Compound	Symmetry	System	Functional	Result
ordered In0.5Ga0.5As	No. 156	ε_biax = +0.8% in the (0001) plane	GFN1-xTB (tight binding)	strain energy E_s 1.033 meV per atom; direction-averaged in-plane stress σ_ip (positive for tension) 0.811 GPa
GdYBr6	-	2D slab, biaxially strained in plane by -0.5%	MACE-MPA-0+D3(BJ) (machine-learned potential)	strain energy E_s 0.153 meV per atom; average in-plane stress (tensile positive) -0.086 N/m
Ba2SrZr2SnO9	No. 156	+2% (0001) biaxial strain, out-of-plane dimension fixed	rigid-ion Morse (force field)	strain energy E_s 13.50 meV per atom; direction-averaged in-plane stress σ_ip (positive for tension) 7.149 GPa
ordered Hg0.375Zn0.625Se	No. 6	ε_biax = +1% in the (001) plane	PET-MAD-S 1.6 (machine-learned potential)	strain energy E_s 1.512 meV per atom; direction-averaged in-plane stress σ_ip (positive for tension) 0.953 GPa